Computed values

Task: estimate the TASK result for orthorhombic ZnCd3SSe2Te (No. 38).
Answer: directionally averaged hole effective mass (harmonic mean) 0.342 m0

Q: What does BEEF-vdW give for Rb2In2As2O (C2/m) (remark: doubtful)?
A: The directionally averaged hole effective mass (harmonic mean) is 0.422 m0.

Q: What does mBEEF give for orthorhombic SrHN (No. 63)?
A: The directionally averaged hole effective mass (harmonic mean) is 0.677 m0.

Task: estimate the GGA-PBEsol result for orthorhombic Mg2InPN4 (No. 31) (remark: doubtful).
Answer: directionally averaged hole effective mass (harmonic mean) 1.592 m0